Crystal, Symmetry, Method, Remark, Energy relative to the composition-weighted average of Ti₃WZn₂ and Sc₃WZn₂ in their P4/mmm forms [meV per atom]
Sc3Ti3W2Zn4, I4/mmm, PBEsol, doubtful: the cell and its end members may not have kept one structure, 23.97
Sc₅TiW₂Zn₄, I4mm, r²SCAN+D3(BJ)-ATM, doubtful: the cell and its end members may not have kept one structure, -16.25